Simulation summary

compound, symmetry, system, observed, theory, remark, result
Al2O3, R3m, "(11-20) surface, 9.0 Å film", Al2O3 (amorphous): electron affinity = 3 eV, SCAN, -, CBM depth below vacuum 2.9 eV
La₂GeBr₂, #166, "two-dimensional crystal, 2 layers", -, r2SCAN+rVV10, -, E_vac − E_VBM 4.9 eV
CrGe2S3, Immm, -, -, DFT-LDA, -, magnetic moment 0.7 μB/atom
LiAgTa₂O₆, #146, "neutral Ag vacancy (V_Ag), 40-atom cell, from the pure elements", -, PET-OMat-S (machine-learned potential), -, formation energy E_f -0.2 eV
ordered Ge₀.₂Si₀.₈, #8, -, "Ge0.2Si0.8 (alloy, amorphous): optical gap = 1.62 eV (film, hydrogenated (a-Si1-xGex:H), glow discharge)", GGA-PBEsol, "doubtful: the k-points may have missed a band edge, or a crossing of bands", calculated max. energy gap near E_F 0.574 eV; calculated E_LUMO − E_HOMO 0.574 eV
ZnSnF₆ (zinc hexafluorostannate), #6, "Pb incorporated on the Sn sublattice (Pb_Sn), 1 in 4", -, HSE06@PBE, doubtful, calculated max. energy gap near E_F 2.766 eV
β-trigermanium tetranitride, #176, "(0001) surface plane, 7.7 Å film", -, HSE06@PBE, -, calculated E_g (direct) 2.051 eV
ordered Sc₀.₅In₀.₅N, #12, -, -, HSE, -, calculated max. energy gap near E_F 2.593 eV; calculated E_LUMO − E_HOMO 2.593 eV
BaSrZrTiO₆, #25, -, -, SevenNet-0 (machine-learned potential), -, bulk modulus 125 GPa
Ti₂SnGeO₈, #2, -, -, GGA-PBEsol, -, bulk modulus 218 GPa
pyrite copper disulphide, -, "(001) surface plane, 11.5 Å film", -, DFT-LDA, -, WF 5.4 eV
ordered Sn₀.₅Ge₀.₅, #166, "(0001) surface plane, 7.1 Å film, hydrogen-capped", -, DFT-LDA, -, E_vac − E_VBM 4.7 eV